Calculations on the (10-10) surface of ordered Sn₀.₅Ge₀.₅ (P-3m1) (H-terminated 3.8 Å slab) with PBE yield a film thickness t between the outermost non-hydrogen atom centers of 1.270 Å and a minimum pair distance r_min (H atoms omitted) of 2.544 Å.